Relaxed structures from a DFT study of Ti on Sb's site in BiSbTe3 (P2/m)

They can include metastable forms and reference structures, such as a clean host or a free molecule. Learned potentials proposed many of the starting structures, and made any amorphous part.

A periodic cell (Bi10Sb9Te30Ti, charge +1), relaxed in r2SCAN+rVV10 with forces of up to 0.10 eV/Å left:
50
Lattice="-7.5259 8.6777 0.0044 5.0161 4.3389 10.3884 2.5098 8.6777 -10.3928" pbc="T T T"
Sb 1.286 10.865 -8.432
Bi -2.527 13.017 -8.416
Te 0.091 8.7 -6.695
Te 0.103 13.034 -6.724
Te 3.706 10.854 -6.633
Te -3.84 15.202 -6.631
Te -1.197 6.501 -3.792
Te -1.206 15.183 -3.761
Te -5.09 13.034 -3.675
Te -0.987 10.859 -3.561
Te 2.313 8.857 -3.524
Te 2.35 12.826 -3.514
Bi 5.046 12.992 -2.06
Sb 1.217 6.521 -2.005
Bi -2.501 8.655 -2.048
Sb -6.278 10.832 -2.018
Bi -2.49 13.029 -2.009
Sb 1.25 15.146 -2.001
Bi -2.518 17.354 -2.049
Ti 1.234 10.845 -1.838
Te 0.086 8.832 -0.137
Te 3.59 10.853 -0.143
Te 0.11 12.864 -0.121
Te 0.005 4.343 -0.036
Te -3.754 6.515 -0.028
Te 3.753 6.508 -0.013
Te -3.757 10.836 -0.014
Te 3.766 15.186 -0.014
Te 0.004 17.346 -0.037
Te 0.005 21.675 -0.01
Bi 2.492 4.34 2.004
Sb -1.242 6.485 2.008
Bi -5.024 8.708 2.012
Bi 2.497 8.68 2.032
Sb -1.235 10.846 1.989
Sb 6.334 10.894 2.023
Bi 2.503 13.019 2.041
Sb -1.256 15.212 2.003
Te 5.114 8.633 3.672
Te -2.41 8.669 3.67
Te -2.413 12.99 3.667
Te 1.213 15.195 3.731
Te 1.211 6.497 3.753
Te 1.212 10.837 3.767
Te 3.807 6.487 6.598
Te -3.711 10.836 6.612
Te -0.091 8.657 6.691
Te -0.07 13.031 6.679
Bi 2.515 8.651 8.335
Sb -1.266 10.82 8.378

A periodic cell (Bi10Sb9Te30Ti, charge -1, atomic moments summing to 1.5 μB), relaxed in r2SCAN+rVV10:
50
Lattice="-7.5259 8.6777 0.0044 5.0161 4.3389 10.3884 2.5098 8.6777 -10.3928" pbc="T T T"
Sb 1.292 10.891 -8.434
Bi -2.543 13.033 -8.418
Te 0.085 8.671 -6.686
Te 0.092 13.021 -6.75
Te 3.726 10.854 -6.642
Te -3.832 15.197 -6.642
Te -1.194 6.506 -3.787
Te -1.208 15.17 -3.766
Te -5.086 13.031 -3.68
Te 2.343 8.786 -3.559
Te -1.084 10.857 -3.619
Te 2.367 12.912 -3.547
Bi -2.47 8.687 -2.073
Bi 5.008 12.986 -2.077
Bi -2.546 17.342 -2.054
Sb 1.26 6.511 -2.033
Sb -6.27 10.83 -1.996
Bi -2.463 13.001 -2.029
Sb 1.261 15.136 -2.029
Ti 1.255 10.843 -1.905
Te 0.057 8.786 -0.076
Te 3.664 10.852 -0.062
Te 0.079 12.896 -0.068
Te -0.01 4.313 0.003
Te -3.77 6.503 -0.01
Te 3.749 6.513 0.008
Te -3.765 10.838 -0.004
Te 3.764 15.184 -0.009
Te -0.003 17.36 0.005
Te 0 21.687 0
Bi 2.508 4.356 2.029
Sb -1.242 6.51 2.018
Bi -5.032 8.69 2.02
Bi 2.5 8.684 2.005
Sb -1.205 10.85 1.952
Sb 6.309 10.877 2.01
Bi 2.538 13.029 2.031
Sb -1.227 15.205 2.008
Te 1.206 6.505 3.743
Te -2.428 8.637 3.675
Te 5.114 8.643 3.666
Te 1.208 10.855 3.733
Te -2.418 13.013 3.668
Te 1.212 15.192 3.725
Te 3.804 6.495 6.62
Te -3.735 10.825 6.614
Te -0.093 8.677 6.703
Te -0.082 13.026 6.698
Bi 2.528 8.666 8.343
Sb -1.271 10.82 8.402

A periodic cell (Bi10Sb9Te30Ti, atomic moments summing to 0.9 μB), relaxed in r2SCAN+rVV10 with forces of up to 0.13 eV/Å left:
50
Lattice="-7.5259 8.6777 0.0044 5.0161 4.3389 10.3884 2.5098 8.6777 -10.3928" pbc="T T T"
Sb 1.284 10.866 -8.437
Bi -2.53 13.028 -8.435
Te 0.074 8.682 -6.701
Te 0.094 13.029 -6.741
Te 3.706 10.854 -6.635
Te -3.836 15.199 -6.638
Te -1.205 6.506 -3.804
Te -1.216 15.187 -3.765
Te -5.074 13.037 -3.688
Te 2.322 8.818 -3.558
Te -1.036 10.849 -3.612
Te 2.366 12.868 -3.521
Bi -2.482 8.664 -2.069
Bi 5.037 12.996 -2.086
Sb 1.228 6.523 -2.027
Sb -6.283 10.838 -2.018
Bi -2.465 13.015 -2.019
Sb 1.243 15.143 -2.01
Bi -2.543 17.353 -2.048
Ti 1.227 10.851 -1.852
Te 0.063 8.792 -0.099
Te 3.616 10.862 -0.123
Te 0.089 12.9 -0.092
Te -0.009 4.32 -0.022
Te -3.767 6.511 -0.026
Te 3.743 6.507 -0.017
Te -3.765 10.831 -0.021
Te 3.767 15.187 -0.026
Te -0.022 17.353 -0.021
Te 0.002 21.68 -0.01
Bi 2.485 4.339 2.006
Sb -1.239 6.491 1.99
Bi -5.034 8.703 2.007
Bi 2.493 8.682 2.01
Sb -1.234 10.839 1.955
Sb 6.329 10.871 2.006
Bi 2.503 13.026 2.036
Sb -1.249 15.199 2.005
Te 1.205 6.498 3.747
Te 5.113 8.631 3.664
Te -2.413 8.651 3.658
Te 1.202 10.848 3.747
Te -2.429 12.996 3.663
Te 1.213 15.197 3.729
Te 3.803 6.501 6.588
Te -3.725 10.823 6.605
Te -0.088 8.666 6.678
Te -0.073 13.029 6.68
Bi 2.518 8.66 8.333
Sb -1.27 10.814 8.379

A periodic cell (Bi20Sb19Te60Ti, charge -1, atomic moments summing to 1.6 μB), relaxed in r2SCAN+rVV10:
100
Lattice="10.0357 4.3389 -10.3972 -2.5098 13.0166 10.3928 12.5419 4.3389 10.384" pbc="T T T"
Te 7.593 4.323 -6.722
Te 11.227 6.502 -6.654
Te 13.856 6.509 -3.784
Te 9.885 4.47 -3.575
Te 6.51 6.51 -3.627
Te 9.889 8.558 -3.56
Bi 5.066 4.375 -2.069
Bi 12.518 8.66 -2.066
Sb 16.282 6.503 -2.008
Sb 8.791 10.811 -2.02
Ti 8.796 6.502 -1.863
Te 7.591 4.435 -0.086
Te 11.173 6.494 -0.087
Te 7.604 8.572 -0.101
Te 3.771 2.167 -0.014
Te 3.77 6.506 -0.014
Te 15.05 8.678 -0.021
Te 11.296 10.844 -0.021
Te 7.532 13.016 -0.014
Sb 6.31 6.508 1.945
Sb 13.824 15.196 1.943
Bi 2.503 4.336 2.012
Bi 10.026 4.343 2.004
Sb 13.819 6.511 1.976
Bi 2.507 8.666 2.012
Bi 10.027 8.676 1.993
Bi 17.555 8.672 1.994
Sb 6.291 10.849 1.986
Sb 21.337 10.83 1.979
Sb 13.821 10.854 1.97
Bi 10.035 13.024 2.005
Bi 17.56 13.011 2.015
Sb 6.302 15.171 1.959
Bi 10.025 17.367 2.003
Te 5.1 4.337 3.648
Te 5.094 12.98 3.643
Te 12.624 17.366 3.638
Te 1.194 6.495 3.735
Te 8.713 6.504 3.728
Te 16.221 6.491 3.698
Te 5.098 8.655 3.659
Te 12.609 8.663 3.651
Te 8.723 10.835 3.717
Te 16.246 10.835 3.721
Te 12.617 13.009 3.66
Te 20.145 13 3.669
Te 8.709 15.177 3.722
Te 16.236 15.177 3.723
Te 3.826 6.498 6.631
Te 11.364 6.514 6.626
Te 3.84 10.85 6.63
Te 11.364 10.85 6.627
Te 3.847 15.201 6.62
Te 11.356 15.19 6.621
Te 18.896 15.182 6.614
Te 7.456 4.341 6.693
Te -0.059 8.673 6.692
Te 7.46 8.687 6.694
Te 14.999 8.694 6.688
Te 7.467 13.031 6.683
Te 14.997 13.02 6.684
Te 14.985 17.359 6.693
Bi 10.045 4.332 8.346
Bi 10.051 8.676 8.346
Bi 2.533 13.027 8.349
Bi 10.048 13.018 8.342
Bi 17.607 12.98 8.314
Sb 6.291 15.226 8.348
Bi 17.579 17.338 8.344
Bi 10.011 17.356 8.319
Sb 6.255 6.499 8.39
Sb 13.801 6.51 8.381
Bi 2.519 8.667 8.35
Sb -1.259 10.836 8.39
Sb 13.799 10.847 8.382
Sb 6.265 10.85 8.383
Sb 13.792 15.179 8.381
Te 8.785 6.507 10.373
Te 5.023 8.677 10.374
Te 12.547 8.672 10.371
Te 1.26 10.848 10.373
Te 8.786 10.845 10.374
Te 5.022 13.014 10.381
Te 12.545 13.011 10.371
Te 8.787 15.183 10.376
Te 16.312 15.176 10.37
Te 12.534 17.349 10.37
Te 16.301 19.518 10.357
Sb 11.307 10.835 12.37
Bi 7.519 13.013 12.398
Sb 3.785 15.188 12.355
Sb 11.305 15.181 12.354
Bi 15.031 17.323 12.356
Te 10.101 17.339 14.048
Te 10.104 13 14.055
Te 6.208 15.182 14.113
Te 13.735 15.173 14.116
Te 8.851 15.185 17.019
Te 12.484 17.366 17.081
Te 10.038 17.351 20.76

A periodic cell (Bi20Sb19Te60Ti, atomic moments summing to 0.9 μB), relaxed in r2SCAN+rVV10:
100
Lattice="10.0357 4.3389 -10.3972 -2.5098 13.0166 10.3928 12.5419 4.3389 10.384" pbc="T T T"
Te 7.598 4.326 -6.713
Te 11.224 6.502 -6.654
Te 13.864 6.521 -3.77
Te 6.513 6.514 -3.603
Te 9.869 4.516 -3.53
Te 9.891 8.516 -3.511
Bi 5.048 4.374 -2.048
Sb 16.293 6.511 -2.01
Bi 12.541 8.675 -2.046
Sb 8.773 10.815 -2.001
Ti 8.754 6.516 -1.799
Te 7.598 4.464 -0.108
Te 11.147 6.511 -0.115
Te 7.596 8.549 -0.111
Te 3.768 2.17 -0.011
Te 3.763 6.507 -0.008
Te 15.058 8.678 -0.014
Te 11.29 10.851 -0.015
Te 7.534 13.011 -0.018
Bi 2.495 4.338 2.015
Bi 10.035 4.344 2.002
Sb 6.292 6.513 1.982
Sb 13.827 6.511 2
Bi 2.491 8.664 2.018
Bi 10.03 8.679 1.995
Bi 17.561 8.685 1.991
Sb 21.336 10.845 1.983
Sb 6.278 10.878 2.009
Sb 13.819 10.851 1.972
Bi 10.03 13.023 2.004
Bi 17.56 13.015 2.015
Sb 6.296 15.201 1.971
Sb 13.826 15.178 1.951
Bi 10.014 17.363 2.003
Te 12.628 17.372 3.643
Te 5.093 4.336 3.663
Te 1.184 6.49 3.744
Te 8.724 6.511 3.728
Te 16.226 6.494 3.702
Te 5.093 8.66 3.669
Te 12.6 8.671 3.661
Te 8.725 10.839 3.727
Te 16.244 10.835 3.723
Te 5.085 12.984 3.654
Te 12.622 13.014 3.662
Te 20.142 12.998 3.678
Te 8.707 15.186 3.733
Te 16.241 15.184 3.727
Te 3.831 6.513 6.632
Te 11.358 6.519 6.63
Te 3.833 10.847 6.633
Te 11.353 10.857 6.629
Te 3.835 15.208 6.631
Te 11.346 15.202 6.622
Te 18.89 15.18 6.62
Te 7.459 4.35 6.689
Te -0.071 8.667 6.707
Te 7.46 8.69 6.693
Te 14.989 8.699 6.694
Te 7.456 13.041 6.694
Te 14.987 13.022 6.689
Te 14.985 17.364 6.692
Bi 10.042 4.338 8.345
Bi 10.045 8.682 8.345
Bi 10.04 13.025 8.341
Bi 17.589 12.989 8.327
Bi 17.576 17.345 8.341
Bi 10.017 17.37 8.337
Sb 6.261 6.504 8.383
Sb 13.793 6.518 8.383
Bi 2.518 8.673 8.353
Sb -1.265 10.845 8.391
Sb 6.264 10.854 8.384
Sb 13.788 10.852 8.384
Bi 2.522 13.027 8.35
Sb 6.265 15.23 8.376
Sb 13.784 15.185 8.378
Te 8.783 6.509 10.378
Te 5.023 8.679 10.379
Te 12.543 8.674 10.38
Te 8.781 10.848 10.377
Te 1.259 10.853 10.377
Te -2.504 13.016 10.382
Te 5.022 13.026 10.372
Te 12.537 13.017 10.38
Te 8.781 15.192 10.376
Te 16.311 15.177 10.376
Te 12.527 17.358 10.371
Te 16.312 19.521 10.365
Bi 15.026 17.326 12.345
Sb 11.299 10.835 12.377
Bi 7.519 13.017 12.399
Sb 3.767 15.169 12.378
Sb 11.292 15.177 12.362
Te 10.099 13.001 14.063
Te 6.211 15.19 14.114
Te 13.727 15.181 14.113
Te 10.091 17.347 14.06
Te 8.848 15.192 17.022
Te 12.471 17.369 17.083

A periodic cell (Bi20Sb19Te60Ti, charge +1), relaxed in r2SCAN+rVV10:
100
Lattice="10.0357 4.3389 -10.3972 -2.5098 13.0166 10.3928 12.5419 4.3389 10.384" pbc="T T T"
Te 7.597 4.339 -6.711
Te 11.221 6.519 -6.646
Te 13.869 6.523 -3.774
Te 6.547 6.509 -3.565
Te 9.863 4.545 -3.501
Te 9.864 8.493 -3.489
Bi 5.034 4.344 -2.031
Sb 16.301 6.513 -2.02
Bi 12.557 8.677 -2.039
Sb 8.763 10.844 -2.001
Ti 8.758 6.519 -1.824
Te 7.619 4.513 -0.145
Te 11.097 6.518 -0.142
Te 7.619 8.519 -0.138
Te 3.771 2.18 -0.023
Te 3.762 6.512 -0.007
Te 15.047 8.683 -0.019
Te 11.292 10.858 -0.006
Te 7.53 13.015 -0.017
Bi 2.483 4.346 2.014
Bi 10.029 4.346 2.026
Sb 6.286 6.52 1.995
Sb 13.839 6.519 2.018
Bi 2.477 8.668 2.02
Bi 10.033 8.691 2.026
Bi 17.568 8.705 1.99
Sb 6.275 10.882 2.015
Sb 13.821 10.865 1.97
Sb 21.34 10.865 1.989
Bi 10.031 13.034 2.006
Bi 17.56 13.027 2.022
Sb 6.296 15.214 1.968
Sb 13.829 15.179 1.952
Bi 10.003 17.367 2.007
Te 5.094 4.368 3.662
Te 16.221 6.511 3.715
Te 5.09 8.669 3.669
Te 12.605 8.697 3.676
Te 8.725 10.858 3.739
Te 16.246 10.852 3.731
Te 5.083 13 3.66
Te 12.62 13.049 3.668
Te 20.142 13.018 3.69
Te 8.706 15.21 3.739
Te 16.241 15.204 3.733
Te 12.623 17.398 3.654
Te 1.177 6.504 3.753
Te 8.718 6.524 3.752
Te 3.823 6.498 6.633
Te 11.358 6.516 6.618
Te 3.828 10.838 6.619
Te 11.36 10.862 6.618
Te 3.829 15.194 6.62
Te 11.35 15.207 6.621
Te 18.887 15.186 6.617
Te 7.46 4.344 6.685
Te -0.077 8.659 6.706
Te 7.46 8.681 6.685
Te 14.995 8.684 6.691
Te 7.451 13.042 6.695
Te 14.997 13.018 6.689
Te 14.988 17.359 6.679
Bi 10.043 4.35 8.339
Bi 10.049 8.695 8.333
Bi 2.518 13.021 8.338
Bi 10.039 13.03 8.346
Bi 17.582 13.019 8.34
Bi 10.037 17.378 8.338
Bi 17.573 17.364 8.335
Sb 6.265 6.509 8.379
Sb 13.787 6.519 8.371
Bi 2.517 8.681 8.353
Sb -1.267 10.856 8.387
Sb 6.259 10.856 8.377
Sb 13.788 10.855 8.385
Sb 6.25 15.212 8.384
Sb 13.785 15.195 8.374
Te 12.542 4.343 10.375
Te 8.783 6.52 10.377
Te 5.025 8.692 10.383
Te 12.541 8.681 10.376
Te 1.26 10.862 10.379
Te 8.781 10.856 10.373
Te 5.025 13.038 10.359
Te 12.539 13.022 10.378
Te 8.779 15.201 10.374
Te 16.307 15.178 10.366
Te 12.528 17.363 10.366
Te 16.305 19.526 10.363
Sb 11.297 10.848 12.382
Bi 7.521 13.019 12.394
Sb 3.763 15.167 12.398
Sb 11.295 15.178 12.36
Bi 15.025 17.338 12.363
Te 10.099 13.026 14.065
Te 6.213 15.206 14.127
Te 13.724 15.194 14.122
Te 10.087 17.361 14.064
Te 8.847 15.193 17.012
Te 12.47 17.353 17.07

A periodic cell (Bi20Sb19Te60Ti, charge -1, atomic moments summing to 1.5 μB), relaxed in r2SCAN+rVV10:
100
Lattice="10.0357 4.3389 -10.3972 -2.5098 13.0166 10.3928 12.5419 4.3389 10.384" pbc="T T T"
Te 7.599 4.338 -6.719
Te 11.222 6.506 -6.65
Te 13.859 6.503 -3.786
Te 6.486 6.504 -3.653
Te 9.9 4.479 -3.573
Te 9.904 8.528 -3.569
Bi 5.066 4.373 -2.066
Bi 12.522 8.666 -2.065
Sb 16.287 6.502 -2.011
Sb 8.794 10.805 -2.044
Ti 8.78 6.504 -1.867
Te 7.594 4.436 -0.089
Te 11.174 6.503 -0.097
Te 7.595 8.565 -0.094
Te 3.773 2.173 -0.016
Te 3.769 6.504 -0.011
Te 15.056 8.672 -0.02
Te 11.293 10.846 -0.022
Te 7.53 13.02 -0.012
Sb 13.831 15.202 1.945
Bi 2.499 4.332 2.017
Bi 10.03 4.345 2
Sb 6.305 6.503 1.954
Sb 13.824 6.509 1.993
Bi 2.499 8.664 2.018
Bi 10.031 8.673 1.994
Bi 17.556 8.677 1.997
Sb 6.284 10.849 1.992
Sb 21.332 10.832 1.987
Sb 13.819 10.855 1.977
Bi 10.033 13.026 2.012
Bi 17.558 13.01 2.021
Sb 6.306 15.168 1.953
Bi 10.025 17.367 2.002
Te 5.092 12.996 3.649
Te 5.094 4.338 3.662
Te 1.191 6.501 3.747
Te 8.72 6.51 3.734
Te 16.232 6.499 3.712
Te 5.096 8.676 3.661
Te 12.608 8.673 3.665
Te 8.722 10.842 3.725
Te 16.239 10.844 3.73
Te 12.617 13.019 3.663
Te 20.143 13.013 3.683
Te 8.718 15.195 3.728
Te 16.241 15.189 3.732
Te 12.628 17.379 3.652
Te 3.827 6.495 6.619
Te 11.364 6.5 6.619
Te 3.837 10.844 6.623
Te 11.363 10.84 6.618
Te 3.846 15.193 6.608
Te 11.355 15.183 6.611
Te 18.895 15.164 6.6
Te 7.456 4.33 6.686
Te -0.062 8.663 6.685
Te 7.46 8.672 6.687
Te 14.998 8.675 6.684
Te 7.466 13.019 6.677
Te 14.996 13.006 6.681
Te 14.99 17.349 6.682
Bi 10.047 4.332 8.341
Bi 2.521 8.671 8.344
Bi 10.052 8.677 8.341
Bi 2.535 13.028 8.346
Bi 10.05 13.019 8.339
Bi 17.607 12.979 8.313
Sb 6.287 15.22 8.336
Bi 17.585 17.334 8.341
Bi 10.012 17.36 8.314
Sb 6.253 6.497 8.384
Sb 13.8 6.507 8.375
Sb -1.261 10.833 8.389
Sb 13.799 10.842 8.376
Sb 6.266 10.852 8.379
Sb 13.793 15.182 8.374
Te 8.783 6.507 10.374
Te 5.023 8.676 10.378
Te 12.547 8.673 10.371
Te 1.262 10.849 10.373
Te 8.786 10.844 10.375
Te 5.021 13.01 10.385
Te 12.545 13.012 10.372
Te 8.784 15.183 10.375
Te 16.31 15.173 10.366
Te 12.539 17.349 10.37
Te 16.307 19.518 10.357
Sb 11.306 10.834 12.379
Bi 7.517 13.014 12.4
Sb 3.776 15.186 12.374
Sb 11.3 15.181 12.357
Bi 15.034 17.324 12.353
Te 10.106 13.017 14.061
Te 6.211 15.195 14.121
Te 13.732 15.188 14.119
Te 10.1 17.356 14.059
Te 8.851 15.173 17.012
Te 12.483 17.349 17.074
Te 10.035 17.353 20.764

A periodic cell (Bi20Sb19Te60Ti, atomic moments summing to 0.8 μB), relaxed in r2SCAN+rVV10:
100
Lattice="10.0357 4.3389 -10.3972 -2.5098 13.0166 10.3928 12.5419 4.3389 10.384" pbc="T T T"
Te 7.596 4.336 -6.714
Te 11.223 6.512 -6.645
Te 13.861 6.513 -3.776
Te 6.523 6.503 -3.594
Te 9.875 4.5 -3.54
Te 9.878 8.522 -3.532
Bi 12.532 8.677 -2.054
Bi 5.046 4.358 -2.043
Sb 16.292 6.505 -2.013
Sb 8.782 10.819 -2.013
Ti 8.776 6.51 -1.815
Te 7.597 4.466 -0.119
Te 11.139 6.508 -0.12
Te 7.597 8.548 -0.116
Te 3.772 2.175 -0.014
Te 3.762 6.508 -0.007
Te 15.049 8.676 -0.019
Te 11.292 10.851 -0.012
Te 7.525 13.018 -0.009
Sb 13.829 15.185 1.947
Bi 2.492 4.338 2.02
Bi 10.021 4.342 2.014
Sb 6.291 6.512 1.981
Sb 13.838 6.513 2.014
Bi 2.485 8.663 2.022
Bi 10.022 8.683 2.01
Bi 17.56 8.686 1.992
Sb 21.337 10.848 1.989
Sb 6.275 10.871 2.012
Sb 13.82 10.858 1.974
Bi 10.029 13.03 2.011
Bi 17.558 13.016 2.019
Sb 6.301 15.195 1.963
Bi 10.013 17.367 2.004
Te 5.093 4.348 3.671
Te 8.713 6.516 3.748
Te 16.225 6.504 3.719
Te 5.09 8.674 3.673
Te 12.602 8.685 3.67
Te 8.721 10.848 3.737
Te 16.243 10.844 3.731
Te 5.085 13.001 3.66
Te 12.618 13.032 3.666
Te 20.141 13.015 3.686
Te 8.712 15.202 3.737
Te 16.238 15.193 3.732
Te 12.624 17.382 3.658
Te 1.181 6.501 3.754
Te 3.825 6.496 6.626
Te 11.362 6.508 6.622
Te 3.832 10.846 6.622
Te 11.36 10.85 6.619
Te 3.837 15.196 6.62
Te 11.351 15.192 6.618
Te 18.89 15.173 6.614
Te 7.458 4.334 6.686
Te -0.066 8.659 6.692
Te 7.458 8.676 6.686
Te 14.992 8.679 6.688
Te 7.461 13.03 6.685
Te 14.992 13.009 6.684
Te 14.987 17.35 6.683
Bi 10.046 4.337 8.34
Bi 2.517 8.677 8.346
Bi 10.048 8.686 8.34
Bi 2.527 13.027 8.347
Bi 10.04 13.023 8.34
Bi 17.59 12.997 8.328
Bi 17.578 17.345 8.341
Bi 10.017 17.364 8.324
Sb 6.259 6.502 8.381
Sb 13.795 6.513 8.376
Sb -1.262 10.836 8.387
Sb 13.791 10.848 8.381
Sb 6.262 10.861 8.379
Sb 6.271 15.223 8.369
Sb 13.786 15.187 8.378
Te 12.543 4.339 10.376
Te 8.783 6.51 10.377
Te 5.023 8.682 10.382
Te 12.543 8.676 10.378
Te 8.782 10.849 10.376
Te 1.26 10.852 10.376
Te 5.019 13.02 10.381
Te 12.539 13.015 10.379
Te 8.782 15.189 10.378
Te 16.306 15.175 10.37
Te 12.532 17.355 10.371
Te 16.307 19.521 10.363
Sb 11.3 10.839 12.382
Bi 7.517 13.014 12.4
Sb 3.766 15.166 12.396
Sb 11.297 15.175 12.361
Bi 15.028 17.329 12.356
Te 10.101 13.019 14.067
Te 6.211 15.198 14.131
Te 13.726 15.191 14.122
Te 10.09 17.357 14.063
Te 8.849 15.176 17.014
Te 12.476 17.35 17.076

A periodic cell (Bi10Sb9Te30Ti, charge +1), relaxed in HSE06:
50
Lattice="-7.5259 8.6777 0.0044 5.0161 4.3389 10.3884 2.5098 8.6777 -10.3928" pbc="T T T"
Sb 1.289 10.87 -8.444
Bi -2.53 13.016 -8.447
Te 0.111 13.055 -6.781
Te 0.089 8.696 -6.737
Te 3.707 10.856 -6.686
Te -3.848 15.196 -6.686
Te -1.188 6.5 -3.745
Te -1.2 15.186 -3.715
Te -5.1 13.033 -3.642
Te 2.3 8.882 -3.483
Te -0.958 10.847 -3.499
Te 2.33 12.803 -3.458
Bi 5.037 12.984 -2.051
Sb 1.224 6.527 -2.003
Bi -2.501 8.655 -2.044
Sb -6.273 10.829 -2.017
Bi -2.483 13.02 -2.007
Sb 1.248 15.138 -1.994
Bi -2.528 17.35 -2.037
Ti 1.24 10.837 -1.791
Te 0.098 8.852 -0.154
Te 3.566 10.851 -0.153
Te 0.122 12.84 -0.139
Te 0.005 4.344 -0.031
Te -3.753 6.52 -0.03
Te -3.758 10.833 -0.011
Te -3.766 15.183 -0.011
Te 3.763 15.189 -0.01
Te 0.007 17.343 -0.037
Te -0.002 21.677 -0.001
Bi 2.493 4.346 1.988
Sb -1.239 6.494 2.008
Bi -5.018 8.714 1.995
Bi 2.496 8.683 2.015
Sb -1.235 10.852 1.988
Sb 6.337 10.902 2.017
Bi 2.501 13.023 2.03
Sb -1.263 15.215 2.008
Te 5.113 8.621 3.645
Te -2.403 8.677 3.642
Te -2.408 12.985 3.641
Te 1.216 6.512 3.706
Te 1.206 10.838 3.727
Te 1.204 15.195 3.683
Te 3.812 6.484 6.646
Te -0.101 8.659 6.725
Te -3.71 10.835 6.661
Te -0.076 13.026 6.708
Bi 2.514 8.65 8.349
Sb -1.261 10.812 8.388

A periodic cell (Bi10Sb9Te30Ti, net moment 1 μB), relaxed in HSE06:
50
Lattice="-7.5259 8.6777 0.0044 5.0161 4.3389 10.3884 2.5098 8.6777 -10.3928" pbc="T T T"
Sb 1.287 10.872 -8.452
Bi -2.536 13.023 -8.455
Te 0.099 13.043 -6.788
Te 0.082 8.68 -6.737
Te 3.711 10.855 -6.686
Te -3.845 15.192 -6.692
Te -1.19 6.506 -3.754
Te -5.1 13.035 -3.656
Te -1.205 15.18 -3.725
Te -1.032 10.835 -3.561
Te 2.318 8.815 -3.539
Te 2.356 12.879 -3.505
Bi -2.487 8.675 -2.064
Bi 5.016 12.987 -2.065
Sb 1.247 6.539 -2.02
Sb -6.279 10.832 -2.019
Bi -2.468 12.994 -2.03
Sb 1.25 15.127 -2.014
Bi -2.55 17.346 -2.034
Ti 1.241 10.842 -1.807
Te 0.058 8.803 -0.1
Te 3.616 10.857 -0.115
Te 0.095 12.874 -0.111
Te -0.007 4.322 -0.018
Te -3.769 6.505 -0.022
Te 3.751 6.505 -0.014
Te -3.764 10.833 -0.016
Te 3.764 15.189 -0.014
Te -0.008 17.355 -0.019
Te 0 21.685 -0.002
Bi 2.493 4.348 1.993
Sb -1.246 6.497 1.992
Bi -5.031 8.704 1.988
Bi 2.494 8.682 1.987
Sb -1.23 10.845 1.956
Sb 6.327 10.884 1.997
Bi 2.507 13.026 2.026
Sb -1.257 15.215 2.012
Te 5.117 8.635 3.64
Te -2.408 8.665 3.63
Te -2.416 12.994 3.638
Te 1.204 6.51 3.694
Te 1.201 10.843 3.706
Te 1.193 15.19 3.684
Te 3.807 6.495 6.64
Te -0.1 8.671 6.721
Te -3.728 10.829 6.654
Te -0.09 13.025 6.705
Bi 2.52 8.658 8.348
Sb -1.269 10.813 8.39

A periodic cell (Bi10Sb9Te30Ti, charge -1, net moment 2 μB), relaxed in HSE06:
50
Lattice="-7.5259 8.6777 0.0044 5.0161 4.3389 10.3884 2.5098 8.6777 -10.3928" pbc="T T T"
Te -5.009 17.351 -10.381
Sb 1.292 10.891 -8.439
Bi -2.548 13.038 -8.433
Te 0.102 13.032 -6.774
Te 0.086 8.671 -6.719
Te 3.721 10.86 -6.673
Te -3.834 15.195 -6.678
Te -1.183 6.515 -3.749
Te -5.099 13.027 -3.657
Te -1.186 15.164 -3.734
Te 2.371 8.722 -3.568
Te -1.125 10.842 -3.623
Te 2.378 12.955 -3.541
Bi -2.476 8.693 -2.054
Bi 4.996 12.993 -2.052
Sb 1.282 6.528 -2.034
Sb -6.276 10.831 -1.993
Bi -2.456 12.976 -2.03
Sb 1.266 15.136 -2.022
Bi -2.544 17.327 -2.039
Ti 1.248 10.834 -1.871
Te 0.038 8.769 -0.051
Te 3.688 10.85 -0.057
Te 0.061 12.908 -0.058
Te -0.013 4.302 0.012
Te -3.779 6.5 -0.002
Te 3.741 6.511 0.008
Te -3.769 10.838 -0.005
Te 3.77 15.19 -0.001
Te 0 17.371 0.017
Sb -1.198 10.855 1.927
Bi 2.515 4.361 2.016
Sb -1.245 6.513 2.01
Bi -5.027 8.696 2.008
Bi 2.507 8.682 1.98
Sb 6.308 10.877 1.998
Bi 2.526 13.025 2.014
Sb -1.234 15.211 2.009
Te -2.41 8.649 3.642
Te 5.119 8.647 3.643
Te -2.409 13.019 3.642
Te 1.207 6.516 3.702
Te 1.201 10.853 3.694
Te 1.188 15.188 3.688
Te 3.812 6.499 6.654
Te -0.097 8.675 6.736
Te -3.737 10.827 6.658
Te -0.1 13.018 6.727
Bi 2.54 8.667 8.367
Sb -1.273 10.819 8.42

A periodic cell (Bi10Sb9Te30Ti, charge +1), relaxed in DD-RSH-CAM:
50
Lattice="-7.5259 8.6777 0.0044 5.0161 4.3389 10.3884 2.5098 8.6777 -10.3928" pbc="T T T"
Sb 1.287 10.868 -8.438
Bi -2.526 13.018 -8.43
Te 0.112 13.049 -6.753
Te 0.089 8.696 -6.713
Te 3.708 10.856 -6.654
Te -3.843 15.196 -6.652
Te -1.192 6.5 -3.777
Te -5.1 13.035 -3.67
Te -1.203 15.187 -3.748
Te 2.292 8.89 -3.501
Te -0.95 10.848 -3.518
Te 2.325 12.795 -3.476
Bi -2.504 8.654 -2.055
Bi 5.038 12.987 -2.063
Sb 1.223 6.527 -2.008
Sb -6.274 10.832 -2.023
Bi -2.486 13.022 -2.019
Sb 1.248 15.141 -2
Bi -2.527 17.351 -2.049
Ti 1.242 10.84 -1.798
Te 0.095 8.852 -0.156
Te 3.567 10.853 -0.158
Te 0.123 12.842 -0.142
Te 0.005 4.345 -0.034
Te -3.752 6.52 -0.03
Te 3.759 6.506 -0.015
Te -3.757 10.834 -0.014
Te 3.763 15.188 -0.012
Te 0.003 17.341 -0.039
Te 0 21.675 -0.004
Bi 2.496 4.344 2.002
Sb -1.238 6.491 2.012
Bi -5.017 8.711 2.01
Bi 2.5 8.683 2.029
Sb -1.235 10.85 1.993
Sb 6.337 10.897 2.025
Bi 2.503 13.021 2.04
Sb -1.264 15.213 2.014
Te 1.22 6.509 3.736
Te 5.115 8.624 3.672
Te -2.4 8.672 3.667
Te -2.408 12.984 3.666
Te 1.207 15.195 3.71
Te 1.209 10.837 3.758
Te 3.808 6.485 6.613
Te -3.712 10.836 6.63
Te -0.102 8.66 6.699
Te -0.079 13.03 6.682
Bi 2.512 8.651 8.335
Sb -1.262 10.816 8.382
